Relaxed structures from a DFT study of an O vacancy near the interface of amorphous ZrO2 on amorphous SiO2

They can include metastable forms and reference structures, such as a clean host or a free molecule. Learned potentials proposed many of the starting structures, and made any amorphous part.

A periodic cell (O149Si35Zr40), relaxed in HSE06:
224
Lattice="11 0 0 0 11 0 0 0 24.5741" pbc="T T T"
O 6.997 3.698 0.027
Zr 8.069 7.401 0.121
Si 7.974 2.398 0.172
Zr 3.302 10.887 0.179
O 0.643 8.851 0.419
O 1.273 3.336 0.533
O 7.015 1.29 0.934
Zr 4.323 7.713 0.9
O 9.284 2.856 1.054
Zr 10.63 4.691 1.145
O 1.639 0.356 1.224
O 6.247 8.035 1.239
Zr 10.797 10.482 1.326
O 8.998 8.777 1.419
O 8.751 5.877 1.48
Zr 7.248 10.119 1.494
O 3.968 0.959 1.868
O 9.006 0.192 2.012
O 3.352 9.301 1.957
Zr 2.213 2.172 2.106
O 0.663 5.912 2.309
O 3.472 6.743 2.487
O 4.171 3.431 2.574
Zr 5.656 2.01 2.741
O 0.173 1.494 2.894
O 0.233 9.169 2.949
O 5.819 10.845 2.95
O 7.378 3.074 2.983
Zr 9.265 1.945 3.124
O 9.828 4.178 3.232
Zr 7.914 5.034 3.175
Zr 1.705 7.716 3.277
O 7.548 9.209 3.347
Zr 9.368 8.363 3.441
O 1.545 3.519 3.464
Zr 3.717 10.508 3.533
Zr 4.02 5.139 3.728
O 5.995 5.568 3.654
O 2.539 1.065 3.951
O 8.359 6.714 4.33
O 8.215 0.66 4.421
Zr 0.4 5.061 4.363
O 10.954 7.18 4.454
O 2.236 6.028 4.638
O 2.742 8.819 4.566
O 5.381 1.732 4.686
Zr 6.69 10.19 4.894
Zr 1.16 2.056 5.08
O 10.028 2.394 5.225
O 4.691 10.221 5.254
O 3.91 3.924 5.4
O 9.311 9.13 5.362
O 7.631 4.464 5.464
O 6.195 8.257 5.53
O 0.316 0.225 5.72
O 4.541 6.339 5.66
Zr 6.599 6.304 5.682
O 1.286 3.949 5.883
O 10.186 5.355 6.043
Zr 9.238 0.42 6.15
Zr 4.173 8.425 6.245
Zr 9.859 7.357 6.293
Zr 4.5 2.241 6.436
Zr 9.051 3.696 6.605
O 2.463 1.68 6.702
Zr 2.792 5.187 6.68
O 7.333 10.717 6.757
O 8.076 6.787 7.133
O 0.488 8.098 7.227
Zr 0.912 10.139 7.247
O 8.432 1.887 7.26
O 2.848 9.743 7.421
O 3.184 7.043 7.556
O 4.918 0.588 7.652
O 5.965 2.894 7.717
O 9.897 10.397 7.842
O 3.475 3.706 8.04
O 5.121 8.756 8.009
O 1.275 5.532 8.111
O 0.117 3.033 8.173
Zr 6.814 0.998 8.343
O 5.838 5.767 8.295
O 8.895 4.319 8.51
Zr 1.9 2.255 8.65
O 1.038 0.41 8.794
Zr 1.684 7.425 8.91
Zr 7.823 6.038 9.074
Zr 4.042 10.371 9.084
Zr 5.159 4.009 9.397
Zr 10.872 4.637 9.357
O 9.835 6.524 9.372
Zr 4.923 7.38 9.461
O 3.413 1.309 9.689
O 6.103 10.459 9.727
O 8.453 1.095 9.783
O 3.2 8.527 9.757
O 0.435 8.926 9.762
Zr 10.188 10.771 9.841
O 6.956 7.617 9.931
O 3.804 5.811 10.097
O 6.01 2.209 10.21
O 6.971 4.585 10.309
O 1.441 3.563 10.456
O 1.1 6.258 10.6
Zr 7.998 2.836 10.797
O 9.093 9.289 10.813
O 9.855 3.692 11.01
Zr 10.417 7.644 11.05
Zr 7.073 9.367 11.129
O 10.905 0.948 11.207
O 4.043 3.664 11.195
O 5.119 8.345 11.446
O 3.921 10.595 11.479
Zr 4.227 1.678 11.605
Zr 2.635 5.096 11.625
O 8.915 6.599 11.975
Zr 0.295 2.643 12.059
Si 4.192 9.296 12.398
O 7.337 10.824 12.404
O 2.41 1.919 12.576
O 7.929 2.338 12.667
O 0.383 7.667 12.744
O 5.487 1.56 13.104
O 7.214 8.118 13.125
O 0.991 4.361 13.2
O 3.504 5.904 13.232
O 2.909 8.687 13.173
Si 7.031 1.128 13.299
Si 8.347 6.959 13.416
O 5.204 9.674 13.644
O 0.32 1.93 13.942
Si 1.829 1.397 14.031
O 1.839 10.813 14.065
O 7.677 5.742 14.234
Si 0.025 7.5 14.296
Si 6.192 8.61 14.338
O 9.417 7.683 14.397
Si 2.207 9.334 14.502
O 9.636 4.122 14.572
Si 4.318 6.023 14.62
Si 0.236 4.52 14.671
O 5.384 7.268 14.704
O 7.41 0.842 14.849
O 5.017 4.57 14.84
O 0.403 6.097 14.961
O 0.876 8.627 15.054
O 2.787 1.975 15.172
Si 8.35 4.759 15.342
O 7.16 9.299 15.44
O 3.232 9.327 15.733
Si 7.809 10.728 15.938
O 0.738 3.825 16.042
O 7.186 3.796 15.961
O 3.455 6.271 15.991
Si 5.571 3.856 16.189
O 9.399 10.869 16.289
O 4.957 2.381 16.489
O 8.951 5.594 16.587
Si 3.415 1.904 16.655
O 0.399 1.377 17.078
Si 3.474 9.878 17.217
O 3.167 0.453 17.297
Si 0.936 2.903 17.347
O 5.011 4.749 17.441
O 5.038 9.792 17.447
O 7.236 10.989 17.421
Si 4.084 6.088 17.478
Si 10.052 0.619 17.586
O 2.538 2.889 17.599
O 5.102 7.255 17.949
Si 8.807 5.735 18.18
O 9.169 1.803 18.289
O 2.697 9.001 18.314
Si 6.231 10.216 18.392
O 7.433 6.419 18.546
O 2.9 6.29 18.575
O 0.179 3.412 18.695
O 10.012 6.634 18.733
O 10.315 10.568 18.796
O 8.726 4.298 18.883
Si 6.267 7.341 19.061
O 6.792 8.868 19.091
Si 9.669 3.051 19.196
Si 2.583 7.726 19.308
O 5.86 0.226 19.589
O 1.087 7.703 19.815
Si 10.575 7.3 20.08
Si 9.807 10.264 20.311
O 5.794 6.822 20.524
O 9.803 8.662 20.499
O 3.51 7.97 20.625
O 8.306 10.795 20.57
Si 6.854 0.442 20.839
O 9.526 2.759 20.795
O 7.019 2.02 21.069
O 10.474 6.226 21.298
O 10.78 0.019 21.369
Si 4.604 7.218 21.574
Si 8.245 2.783 21.794
O 7.763 4.281 22.14
O 6.148 10.77 22.12
O 5.296 8.313 22.626
O 0.996 1.996 22.745
Si 0.388 0.472 22.793
O 5.185 4.342 22.814
Si 10.696 6.655 22.848
O 1.064 7.582 22.77
O 2.615 4.243 22.934
Si 3.891 5.318 22.99
O 1.667 10.393 23.063
O 8.481 2.038 23.23
Si 6.052 9.625 23.227
Si 6.691 4.644 23.306
O 9.459 7.528 23.345
Si 2.012 2.906 23.657
O 6.859 6.161 23.742
Si 1.529 8.814 23.682
O 10.816 5.426 23.905
O 7.47 9.352 23.961
O 10.442 0.222 24.051
O 3.095 8.768 24.089
O 3.146 1.856 24.168
O 3.913 6.074 24.419
O 5.236 10.211 24.53

A periodic cell (O299Si70Zr80, charge +2), relaxed in HSE06:
449
Lattice="11 11 0 -11 11 0 0 0 24.5741" pbc="T T T"
O 6.964 14.618 0.026
O 3.735 5.647 0.089
Zr -3.056 7.352 0.1
O -4.147 14.579 0.099
Si -3.043 13.381 0.215
Zr -3.098 18.303 0.209
Zr 3.246 10.758 0.303
Si 7.964 13.36 0.253
Zr -7.774 10.468 0.468
O 0.881 3.3 0.607
O 0.845 8.639 0.571
O 1.111 14.341 0.583
O 1.169 20.066 0.735
Zr 4.266 7.458 0.864
O -9.32 11.692 0.937
Zr -6.697 7.377 0.96
O -3.931 12.219 0.978
O 7.007 12.236 0.98
O 6.119 8.165 1.087
O -1.775 13.846 1.136
O -1.795 2.848 1.188
Zr -0.572 4.726 1.225
O -4.832 7.893 1.187
Zr -0.456 15.666 1.222
Zr -0.213 10.255 1.285
O 1.522 11.274 1.346
O -1.977 8.714 1.38
O -2.07 19.655 1.388
Zr 7.322 10.128 1.54
Zr -0.061 21.665 1.488
O -2.403 5.919 1.595
Zr -3.641 10.13 1.556
O -2.407 16.85 1.565
O 3.52 9.289 1.84
O -7.008 11.899 1.852
O 3.952 11.863 1.91
O -7.483 9.256 2.046
O -1.886 11.146 2.049
O 9.044 11.152 2.015
Zr 2.23 13.169 2.106
Zr -8.67 13.28 2.1
O 0.55 16.975 2.326
O 0.566 5.89 2.362
O 3.422 6.717 2.535
O 4.163 14.338 2.533
O -6.831 14.413 2.605
O 3.344 17.652 2.553
Zr -5.333 12.96 2.744
Zr 5.639 12.941 2.773
O 0.134 1.344 2.889
O 0.153 9.066 3
O -5.1 10.801 2.987
O 5.841 10.791 2.961
O 0.171 20.211 2.994
O 0.225 12.711 3.054
O -3.636 14.012 3.101
O 7.337 14.005 3.058
Zr -1.778 1.93 3.192
Zr -1.731 12.923 3.179
O -1.249 4.155 3.294
Zr -3.224 4.993 3.31
Zr 1.602 7.617 3.303
O -3.484 9.037 3.293
O 7.512 9.099 3.323
O -1.186 15.167 3.283
Zr -3.127 16.004 3.334
Zr 1.659 18.74 3.345
Zr -1.693 8.18 3.416
O 1.743 14.688 3.438
Zr -1.66 19.297 3.415
O 1.491 3.475 3.472
Zr 3.702 10.453 3.534
O -5.138 5.425 3.744
Zr -7.164 10.549 3.656
Zr 3.838 15.976 3.748
O -5.038 16.54 3.738
Zr 3.995 5.122 3.798
O -8.498 12.028 3.878
O 2.548 12.049 3.967
Zr 0.327 4.99 4.425
O -2.679 6.611 4.429
O -2.79 11.565 4.417
O 8.176 11.595 4.402
Zr 0.371 16.087 4.386
O -2.615 17.681 4.408
O -0.1 7.107 4.509
O 2.708 8.788 4.497
O -0.062 18.212 4.481
O -8.244 8.867 4.578
O -5.847 12.63 4.618
O 2.167 5.977 4.668
O 5.314 12.681 4.699
O 2.159 17.066 4.718
Zr -4.206 9.971 4.947
Zr 6.684 10.067 4.903
Zr 1.123 13.038 5.049
Zr 1.14 1.98 5.065
O -0.99 2.345 5.22
O 4.686 10.144 5.237
O -1.842 9.042 5.325
O -6.197 10.133 5.323
O -1.035 13.357 5.271
O -1.781 20.124 5.334
O 3.859 3.878 5.412
O 3.822 14.869 5.434
O 6.151 8.148 5.549
O -3.398 4.386 5.554
O -4.828 8.087 5.585
O -3.364 15.451 5.55
O 4.45 6.285 5.677
O -10.714 11.163 5.704
O 0.263 11.201 5.681
O 4.424 17.277 5.719
O 1.248 3.873 5.899
Zr -4.532 6.132 5.885
O 1.212 14.914 5.868
Zr -4.477 17.214 5.877
O -0.846 5.305 6.13
Zr 9.204 11.337 6.131
O -0.832 16.372 6.086
Zr 4.114 8.378 6.23
Zr -1.803 11.425 6.168
Zr -1.214 7.322 6.31
Zr -6.855 8.356 6.273
Zr -1.191 18.372 6.3
Zr -6.568 13.188 6.447
Zr 4.424 13.17 6.432
Zr -1.941 3.624 6.684
Zr 2.738 5.149 6.701
O 7.295 10.648 6.748
O -8.586 12.605 6.695
O 2.39 12.625 6.716
Zr -1.899 14.672 6.68
Zr 2.732 16.17 6.719
O -3.672 10.665 6.78
O -2.95 6.748 7.184
O 0.437 8.09 7.208
Zr 0.878 10.133 7.212
O 8.382 12.822 7.217
O -2.935 17.808 7.183
O 0.475 19.075 7.206
Zr -10.113 10.113 7.26
O -2.636 12.884 7.261
O 2.799 9.684 7.395
O -8.186 9.688 7.454
O 3.161 7.005 7.58
O 4.864 11.526 7.61
O -6.12 11.55 7.65
O 3.187 18.006 7.631
O 5.898 13.85 7.677
O -5.096 13.869 7.678
O 9.858 10.325 7.814
O -1.127 10.364 7.82
O 3.416 3.656 8.029
O -5.902 8.731 8.019
O 5.074 8.728 7.975
O 3.404 14.675 8.044
O 1.24 5.521 8.114
O 1.235 16.53 8.127
O -5.149 16.75 8.145
O 0.044 3.037 8.16
O -5.161 5.743 8.158
O 0.054 14.046 8.154
Zr -4.234 11.973 8.346
Zr 6.752 11.955 8.307
O -2.197 4.209 8.622
O -2.159 15.258 8.598
Zr 1.837 2.236 8.659
Zr 1.843 13.227 8.657
O -10.047 11.421 8.778
O 1.003 11.379 8.779
Zr 1.632 7.424 8.887
Zr 1.658 18.426 8.913
Zr -3.199 6.04 9.093
Zr -6.979 10.335 9.098
Zr 3.987 10.345 9.06
Zr -3.184 17.037 9.087
Zr -0.148 4.63 9.383
O -1.196 6.487 9.399
Zr 4.868 7.349 9.415
Zr -5.87 14.977 9.361
Zr 5.108 14.968 9.362
Zr -0.147 15.634 9.391
O -1.186 17.503 9.381
Zr -6.115 7.349 9.464
O 3.162 8.493 9.745
O -4.927 10.441 9.725
O 6.039 10.435 9.676
O 8.436 12.094 9.688
O -7.64 12.278 9.662
O 3.397 12.302 9.65
O 0.426 19.934 9.722
O -7.812 8.491 9.794
O 0.406 8.908 9.761
Zr -0.849 10.744 9.824
Zr 10.118 10.78 9.812
O -2.563 12.087 9.751
O -4.082 7.593 9.929
O 6.896 7.586 9.895
O 3.814 5.753 10.056
O 6.003 13.203 10.145
O 3.819 16.752 10.073
O -5.008 13.199 10.152
O -4.137 4.626 10.29
O -4.112 15.608 10.287
O 1.411 3.533 10.44
O 1.412 14.54 10.439
O 1.093 6.248 10.608
Zr 8.027 13.921 10.587
O 1.093 17.262 10.621
O 9.053 9.251 10.733
Zr -3 13.873 10.7
O -1.929 9.254 10.796
O -1.13 3.739 11.023
O -1.149 14.698 11.029
Zr -0.579 18.673 11.039
Zr -0.575 7.636 11.085
Zr 7.033 9.34 11.068
Zr -3.941 9.354 11.132
O -0.146 0.947 11.182
O -0.106 11.937 11.16
O -6.984 14.629 11.159
O 4.015 14.618 11.171
O 5.081 8.315 11.402
O -7.123 10.568 11.448
O 3.858 10.571 11.417
O -5.886 8.324 11.451
Zr 2.62 5.056 11.605
Zr -6.813 12.653 11.576
Zr 4.231 12.65 11.572
Zr 2.625 16.058 11.616
O -2.018 17.593 12.011
Zr 0.242 2.614 12.082
O -2.037 6.613 12.067
Zr 0.269 13.607 12.057
O 7.361 10.892 12.171
Si 4.175 9.291 12.343
O -3.653 10.871 12.314
Si -6.813 9.29 12.387
O -8.621 12.913 12.545
O 2.403 12.877 12.539
O 7.978 13.429 12.456
O -3.092 13.393 12.57
O 0.378 18.88 12.717
O 0.413 7.772 12.759
O 7.266 8.163 13.05
O -5.526 12.577 13.043
O 5.555 12.582 13.026
O -3.715 8.196 13.143
Si 7.124 12.199 13.071
O 0.99 4.325 13.207
O 3.467 5.874 13.214
O -8.051 8.679 13.229
O 2.961 8.69 13.225
Si -3.969 12.174 13.2
O 1.026 15.334 13.168
O 3.493 16.887 13.198
Si -2.601 18.02 13.427
Si -2.594 7.036 13.498
O 5.251 9.738 13.51
O -5.77 9.733 13.583
O 0.313 1.852 13.942
O 0.308 12.853 13.911
Si -9.143 12.431 14.035
Si 1.845 12.414 14.018
Si 6.196 8.648 14.22
O 2.004 10.849 14.203
O -8.955 10.866 14.177
Si 0.093 7.565 14.319
Si -4.808 8.66 14.303
O -3.292 16.845 14.286
Si 0.058 18.626 14.266
O -3.284 5.861 14.357
O -1.551 18.782 14.404
O -1.364 4.168 14.539
O 5.371 7.313 14.519
O -1.51 7.776 14.456
O 7.743 11.871 14.521
O -1.336 15.187 14.475
Si 4.335 6.049 14.561
O -5.62 7.307 14.563
Si 2.334 9.346 14.581
Si -8.69 9.353 14.573
Si 0.257 15.599 14.61
Si 4.345 17.045 14.558
Si 0.236 4.552 14.667
O -3.553 11.902 14.735
O -5.925 15.626 14.812
O 5.077 15.614 14.793
O 0.45 17.18 14.826
O 0.448 6.127 14.925
O 0.995 8.636 15.112
O -8.227 13.162 15.128
O 2.735 13.165 15.113
O 0.929 19.701 15.082
O 7.125 9.36 15.331
Si -2.595 15.795 15.311
Si -2.618 4.786 15.376
O -3.917 9.362 15.452
Si 7.733 10.838 15.724
O -7.665 9.287 15.817
O 3.394 9.325 15.81
O -3.785 3.796 15.941
Si -3.367 10.844 15.919
O -3.75 14.816 15.914
O 3.576 6.351 15.99
O 0.702 14.94 16.017
O 3.55 17.323 15.961
O 0.671 3.855 16.066
Si -5.36 14.933 16.168
Si 5.599 14.903 16.155
O 9.179 10.818 16.461
O -1.847 10.943 16.489
O -6.067 13.513 16.499
O 4.901 13.471 16.451
Si -7.6 13.011 16.607
Si 3.357 13.033 16.591
O -1.929 16.576 16.564
O -1.973 5.53 16.656
O 6.658 11.413 16.785
O 0.287 1.386 17.012
O 0.247 12.51 17.01
O -7.814 11.516 17.148
O -4.288 11.23 17.177
O 3.121 11.546 17.157
Si 0.871 2.889 17.339
Si -7.659 9.933 17.293
Si 3.385 9.981 17.28
Si 0.861 13.999 17.313
Si 4.42 6.307 17.38
O 5.613 7.41 17.444
O 5.084 15.79 17.424
O -5.793 15.888 17.427
Si 4.323 17.229 17.391
O 2.47 2.89 17.605
O -5.44 7.252 17.602
Si 9.994 11.612 17.615
O 2.459 13.944 17.584
Si -1.012 11.709 17.651
O -6.259 9.709 18.002
O 4.815 9.87 17.998
Si 6.247 10.561 18.05
Si -1.981 5.715 18.248
Si -1.975 16.768 18.152
O -8.681 9.129 18.265
O 2.426 9.143 18.277
O 7.262 9.314 18.278
O 9.065 12.748 18.339
Si -4.855 10.339 18.378
Si 6.71 7.817 18.541
O -1.87 12.822 18.494
O 3.253 17.594 18.544
O 3.468 6.68 18.637
O -3.121 17.782 18.567
O 0.124 3.311 18.728
O -0.607 6.428 18.713
O -3.159 6.64 18.739
O 0.121 14.501 18.675
O -0.616 17.428 18.71
O -3.956 9.056 18.776
O -0.535 10.633 18.761
O 10.417 10.607 18.817
Si -4.46 7.519 18.858
O -2.325 15.377 18.878
O -2.256 4.297 18.972
Si -1.387 2.988 19.239
Si 2.742 7.954 19.333
O 6.273 11.517 19.338
Si -1.357 14.156 19.271
Si 2.658 18.911 19.294
O -4.973 11.291 19.652
O 1.401 7.462 20.012
Si -0.185 7.18 20.075
O 6.136 7.805 20.073
Si -0.217 18.142 20.096
O 1.337 18.462 20.054
Si -1.012 10.202 20.247
O -5.136 7.114 20.277
O -0.938 8.595 20.319
Si 9.986 10.143 20.3
O -0.991 19.541 20.367
O -7.346 8.419 20.476
O 3.702 8.589 20.542
O 8.457 10.58 20.639
O -2.495 10.75 20.562
Si 7.029 11.259 20.704
O -1.554 2.581 20.818
Si -3.905 11.482 20.827
O -1.408 14.033 20.903
O -3.774 13.069 21.011
Si 5.198 8.565 21.079
O -0.549 6.188 21.312
Si -6.282 7.545 21.33
O -0.022 10.889 21.34
O -0.536 17.154 21.345
O -0.074 21.856 21.413
O 6.014 10.13 21.498
O 7.032 12.618 21.513
Si 8.268 13.599 21.928
Si -2.717 13.92 21.863
O 3.915 17.279 21.962
O -3.308 4.085 22.112
O -4.557 10.893 22.157
O -3.416 15.335 22.254
O -5.567 8.448 22.483
O 5.397 8.234 22.653
O 0.946 7.54 22.8
Si 0.428 11.294 22.825
O 5.152 15.152 22.784
O 1.131 1.72 22.921
O 2.196 4.23 22.909
Si -0.456 6.665 22.86
Si -10.503 11.201 22.881
O 0.975 12.833 22.853
O -6.014 15.17 22.908
Si -0.557 17.586 22.901
O 2.531 15.089 22.974
O -9.203 10.153 23.102
Si 3.848 16.069 23.055
O 0.763 18.554 23.074
Si 6.025 9.667 23.196
Si -4.953 9.767 23.192
O 1.725 10.248 23.193
Si -4.357 4.516 23.275
O -1.689 7.595 23.276
O -2.462 13.142 23.281
O -1.893 18.393 23.252
O 8.668 13.018 23.39
Si -4.518 15.573 23.426
Si 3.622 4.355 23.746
O -4.155 6.045 23.665
Si 1.595 8.636 23.739
Si 1.669 2.954 23.795
Si 1.892 13.822 23.774
Si 1.61 19.648 23.82
O 5.02 10.627 23.942
O -0.435 5.474 23.971
O 7.402 9.559 23.969
O -0.599 10.942 23.992
O -0.454 16.372 23.964
O -4.478 17.054 24.005
O -7.811 8.376 24.11
O 3.175 8.501 24.055
O -3.66 9.402 24.119
O 10.502 10.911 24.087
O -5.989 10.433 24.236
O 2.995 12.87 24.482
O -7.789 13.867 24.525
O 3.973 16.72 24.528
